When LaYAl2O6 (P4/mmm) ((1+1) SL) is calculated with PBEsol, the volume is 10.3 A^3/atom.

When Y6HfTiO2 (P4/mmm) (1 + 1 superlattice) is calculated with PBEsol, the density is 6.197 g/cc, the average distance from each atom to its closest neighbor is 2.561 Å, the unit-cell parameter a is 6.705 Å, the lattice parameter c is 4.719 Å, the mean bond length at the Hf site for 12-fold coordination is 3.351 Å and the mean bond length at the Ti site for 12-fold coordination is 3.344 Å.